Computed values

At the PBEsol level, Fe₃CoPdPt in P2/m, #10 (superlattice period 2 + 2) shows a magnetic moment of 1.78 μ_B/atom. According to MACE-MPA-0 (machine-learned potential), In₃P₂As in I4̄m2, #119 has a formation energy from the elements of -0.24 eV atom⁻¹. According to AM05, MoSi in Pnma (remark: doubtful: the average over energy may be far from the value at the Fermi level itself, and can even change the other way) has a density of states N(E) averaged over approximately E_F ± 0.4 eV of 0.460 states/eV per atom. According to mBEEF, TiCo2AsP in P3m1 (1 + 1 superlattice) (remark: doubtful: it includes the strain energy of another functional's geometry) has a formation energy from the elements of -0.61 eV atom⁻¹.